First-principles data

orthorhombic BiBaSe3 (P212121) by r2SCAN+rVV10 -> hole effective mass along the c axis 0.74 m_0, a-axis hole mass mh,a 0.85 m_0, effective hole mass parallel to b 1.7 m_0